First-principles data

With r2SCAN+U+rVV10, we obtain for the (10-10) surface plane of hexagonal delafossite CuScO2 a valence band maximum below the vacuum level of 5.3 eV. Calculations on the (1 2 1) surface plane of TbScS3 in Pnma with r²SCAN (remark: 4f levels left out) yield a valence band maximum below the vacuum level of 6.2 eV. Experimentally, CuSbSe2 (Pnma) has an ionisation energy of 4.88 eV (hydrazine solution-processed film). With r2SCAN+rVV10, we obtain for the (0 0 1) surface plane of příbramite (CuSbSe2) in Pnma a valence band maximum below the vacuum level of 5.4 eV. Calculations on the (1 0 0) surface plane of Ce2Te3 in Pnma with r²SCAN yield a valence band maximum below the vacuum level of 4.7 eV. With r²SCAN, we obtain for the (0 1 0) surface plane of wurtzite-stannite Cu2HgSiS4 a valence band maximum below the vacuum level of 5.3 eV. Calculations on the (1 0 0) surface plane of CaGeI4 in C2/m with r2SCAN+rVV10 yield a valence band maximum below the vacuum level of 6.3 eV. Calculations on the (0 1 0) surface plane of Cu2HgGeS4 in Pc with r²SCAN yield a valence band maximum below the vacuum level of 5.0 eV. With r²SCAN, we obtain for the (1 0 1) surface plane of LaAgF4 in P4/mmm a valence band maximum below the vacuum level of 6.2 eV. With r2SCAN+rVV10, we obtain for the (0 0 1) surface plane of VSe2I2 in C2/m a valence band maximum below the vacuum level of 5.7 eV. With r²SCAN, we obtain for the (010) surface of ZrVO4 in P2/c a valence band maximum below the vacuum level of 5.7 eV. With r2SCAN+rVV10, we obtain for the (1 1 1) surface plane of Li2B2Se5 in Cmcm a valence band maximum below the vacuum level of 5.6 eV. With r²SCAN, we obtain for the (201) surface of AgHgSe in C2/m a valence band maximum below the vacuum level of 5.5 eV.